First-principles data

compound, space group, theory, remark, ratio of bulk modulus to shear modulus, longitudinal sound velocity vL [km/s], sound velocity vT (shear mode) [km/s], Debye velocity [km/s], characteristic Debye temperature Θ [K], minimum lattice thermal conductivity [W/mK]
Li7NbO6, R3, DFT (r2SCAN), -, 1.63, 7.75, 4.50, 5.00, 711, 2.1
VCuZnAl, P4mm, DFT (r2SCAN), "metallic, and in good metals electrons carry most of the heat", 2.31, 5.57, 2.92, 3.26, 409, 1.1
KMg(NH)(NH2), Pnma, DFT (r2SCAN), -, 1.49, 4.49, 2.67, 2.95, 384, 1.0
BaAg2Nb2O7, Imm2, DFT (r2SCAN), -, 2.65, 5.46, 2.73, 3.07, 375, 1.0
Mg5Pd4In, P4/mmm, DFT (r2SCAN), "metallic, and in good metals electrons carry most of the heat", 2.77, 4.31, 2.13, 2.39, 276, 0.72
La3As2Se, Immm, r²SCAN+rVV10, "metallic, and in good metals electrons carry most of the heat", 1.69, 4.62, 2.65, 2.95, 286, 0.59
Ni3B, Cmcm, DFT (r2SCAN), "metallic, and in good metals electrons carry most of the heat", 3.42, 6.29, 2.89, 3.25, 463, 1.5
LuRhO3 perovskite, -, DFT (r2SCAN), -, 2.75, 5.66, 2.80, 3.14, 420, 1.3
LiCuO2, C2/m, DFT (r2SCAN), -, 1.88, 5.86, 3.27, 3.64, 516, 1.6
La5MgZn4, P4/mmm, DFT (r2SCAN), "metallic, and in good metals electrons carry most of the heat", 1.85, 3.61, 2.02, 2.25, 222, 0.47
Ba6P2NF3, C2/m, r²SCAN+rVV10, -, 1.76, 3.03, 1.72, 1.91, 188, 0.39
Hf4PS5, C2/m, DFT (r2SCAN), "metallic, and in good metals electrons carry most of the heat", 1.59, 4.55, 2.66, 2.95, 321, 0.73